Within PBEsol+DMFT, Pb$_2$RuBiO$_6$ (001) (P2$_1$/c, No. 14) (4.2 Å thick film) (remark: not the ground state) is found to have a largest persistent d-electron local moment in the paramagnet of 0.438 μB and a largest instantaneous d-shell moment m$_{inst}$ of 1.518 μB.

Within DFT-PBEsol, the (11-20) surface of LiErS2 (R-3m) (3.9 Å film) is found to have a net magnetization of 0.75 μB/atom.